DFT results

formula	system	functional	remark	result
Sb on Si's site near the interface of SiO2 on Si0.75Ge0.25(001) strained to Si	1.7 Å into the amorphous SiO2 from interface 1, at a site bonded to 4 O, Fermi level at the VBM of Si0.75Ge0.25, against rhombohedral Sb and Si	r2SCAN meta-GGA	one site in one model; not checked against measurements	E^f (q = -1) 5.39 eV
an O vacancy near the interface of SiO2 on Si3N4 (model 2)	1.3 Å into the amorphous SiO2 from interface 1, at a site bonded to 2 Si, Fermi level at the VBM of amorphous Si3N4, against O2 molecules	HISS	one site in one model; includes a wider rearrangement of the stack; not checked against measurements	E^f (q = -1) 10.25 eV; E^f (q = -2) 14.73 eV
interstitial O near the interface in model 2 of a-SiO2 on a-InGaZnO4	4.0 Å into the amorphous InGaZnO4 from interface 2, bonded to 2 In + 1 Zn at charge +2, bonded to 2 In + 1 Zn at charge -2, Fermi level at the VBM of amorphous InGaZnO4, against O2 molecules	r2SCAN meta-GGA	one site in one model; the defect moves or rebonds away from this site; not converged with the cell's size; its depth differs with its charge; not checked against measurements	E^f (q = -1) 1.74 eV
NiCl adsorbed on Ni-terminated δ-Ni2Si(100) (axes b < a < c) precovered with 22.9 Ni per nm²	surface cell area 1.05 nm²	optB88-vdW//rev-vdW-DF2	the same calculation in rev-vdW-DF2 missed its lab check on clean surfaces	formation energy referenced to solid Ni and gas-phase HCl and H2 -1.50 eV; shift in adsorption energy vs. the clean surface (positive if weaker) -0.16 eV